First-principles data

## Ga₃TeSe₂, 2D slab
PBE results
remark: doubtful: the cell and its end members may not have kept one structure
mixing energy relative to isostructural GaSe and GaTe sheets: 5.425 meV/atom

## Ga2TeSe, sheet
PBE+D3(BJ) results
remark: doubtful: it includes the strain energy of another functional's geometry
mixing energy relative to isostructural GaSe and GaTe sheets: 9.196 meV/atom